DFT results

[DFT-r2SCAN] the Si adatom on Si-terminated C11b WSi2(101), ideal cut, lowest-energy termination (remark: not checked against measurements; this ideal face wouldn't be stable in equilibrium): Vineyard attempt frequency along [010] = 2.3 THz, imaginary frequency of the transition state for diffusion along [010] (absolute value) = 0.6 THz